| compound | symmetry | functional | net magnetic moment [μB/atom] |
|---|---|---|---|
| LiZnGaO3 | P21/c | r²SCAN | 0.00 |
| CaSnS2 | Pmmn | vdW-DF-cx | 0.00 |
| Na2BeSiO4 | I-4 | r²SCAN | 0.00 |
| Cs2Na2PbTe4 | P42/mcm | r²SCAN | 0.00 |
| CaMnO3 | R-3 | r²SCAN | 0.00 |
| Hf14Sn | R-3 | r²SCAN | 0.00 |
| Li2AgLuCl6 | C2 | r²SCAN | 0.00 |
| FeAl2CrO6 | R3 | r2SCAN+U | 0.20 |
| BaIrSi | P4/nmm | optB86b-vdW | 0.00 |
| K4Sb3AsO12 | R-3m | r²SCAN | 0.00 |
| Cs2AgP | Cmcm | r²SCAN | 0.00 |
| NaN3 (sodium azide) | R-3m | HSE06 | 0.00 |
| Mg2Sc3SbO9 | P3c1 | r²SCAN | 0.00 |
| BaRh2Ga2 | I4/mmm | r²SCAN | 0.00 |
| CaIr3In4 | P4/mmm | r²SCAN | 0.00 |
| LiBiO2 | P4mm | optB86b-vdW | 0.00 |
| NaAg2CuF6 | Fm-3m | r²SCAN | 0.00 |
| Eu3Pd2 | R-3 | r²SCAN | 4.33 |
| Lu3InO | Pm-3m | GGA-PBE | 0.00 |
| BeB2O4 | Cc | HSE06 | 0.00 |
| BaNbS3 | P63/mmc | r²SCAN | 0.00 |
| Ba2TiOF6 | Cc | r²SCAN | 0.00 |
| Ba2RhIrN2 | P-3m1 | r2SCAN+rVV10 | 0.00 |
| ordered W0.5Mo0.5B | Amm2 | r²SCAN | 0.00 |